Formula & Symmetry & Case & Method & Remark & Result \\
\hline
InGeIBr4 & C2/m, #12 & - & r2SCAN+rVV10 & - & energy above the hull (EAH) 99 meV/atom; energy of cohesion 2.68 eV/atom; ρ 3.98 g/cm³; formation enthalpy with spin-orbit coupling -0.658 eV/atom \\
ErMoO4F & P2_1/c, #14 & Zr-on-Er substitution (Zr_Er) & r2SCAN with HSE06 band edges & further charges may be stable; 4f levels left out & (0/+1) level relative to the valence band maximum 3.78 eV; donor ionization energy (0/+1) 1.45 eV \\
spinel Y2ZnSe4 & - & F-on-Se substitution (F_Se), in the growth that favours it most & r2SCAN+rVV10 with HSE06 band edges & - & defect formation energy at mid-gap -0.10 eV \\
theta-alumina & - & Ga-vacancy pair (Ga_Al–V_O) & r²SCAN & Ga_Al–v_O(+2) has rearranged away from the named sites & metastable (+1/+2) level relative to the valence band maximum 1.81 eV \\
silicon-I & - & Bi-N pair (Bi_Si–N_i) & r²SCAN & - & complex binding energy (Bi_Si⁺¹ + N_i⁺¹ → (Bi_Si–N_i)⁺², energy released on pairing) 0.21 eV; complex binding energy (Bi_Si⁺¹ + N_i⁰ → (Bi_Si–N_i)⁺¹, energy released on pairing) 0.53 eV; complex binding energy (Bi_Si⁺¹ + N_i⁻¹ → (Bi_Si–N_i)⁰, energy released on pairing) 0.96 eV \\
moissanite-6H (silicon carbide) & - & C vacancy (V_C), site 2b at 1/3 2/3 0.04 & r2SCAN with HSE06 band edges & - & emission FWHM at 300 K for hole capture in charge state +1 0.50 eV \\
monoclinic HfO2 & P21/c & Sn on Hf's site & HSE & shallow levels aren't counted & upper limit of the stable charge-state range 1 e; minimum stable defect charge q -2 e \\
NaSmSe2 & R-3m, #166 & H interstitial (H_i), in the growth that favours it most & r2SCAN+rVV10 with HSE06 band edges & - & defect formation energy of the +1 charge state for E_F at the valence band edge 0.58 eV; defect formation energy of the -1 charge state for E_F at the valence band edge 3.41 eV \\